Simulation summary

Formula  Space group  Case  Theory  Index of refraction at λ = 248 nm (HSE06)  Δn at 248 nm (HSE06 bands)
YCuTe₂  P3m1  wavelength: 248  hybrid DFT (HSE06)  2.47  0.025
wurtzite ZnTe  P6₃mc  wavelength: 248  hybrid DFT (HSE06)  3.27  0.026